First-principles data

* α-cristobalite SiO2(101) with 4.9 single silanols per nm², band of the C-C stretch of CH bonded to two C and Zr (mixed with the bend of CH bonded to two C and Zr; the higher in wavenumber of 2 such; 2 modes per cell) at the reacting site after the step O-SiMe3* + ZrCp(NMe2)3 → O-Zr(C5H5)(NMe2)2* + SiMe3(NMe2) (earlier: SiMe3(NMe2) binds at O-H and loses NMe2 as HNMe2), 1.6 nm² cell: r2SCAN+rVV10 (remark: such values missed their lab check in r2SCAN+rVV10; the product may have lower forms) harmonic wavenumber of the band's lowest mode 1390 cm-1, harmonic wavenumber of the band's highest mode 1395 cm-1